First-principles data

compound & space group & system & theory & carbon adsorption energy predicted by a machine-learning interatomic potential on a structure optimised by the potential rather than by DFT [eV] & E_ads of CO (MLIP energy and geometry, no DFT relaxation) [eV] & adsorption energy difference (C minus CO) from a machine-learning interatomic potential at its own optimized geometry without DFT reoptimization [eV] \\
\hline
Mn3Pt5 (221) & Cmmm, orthorhombic & slab: large & learned potential, on a structure that it relaxed and DFT didn't & 2.05 & -1.56 & 3.61 \\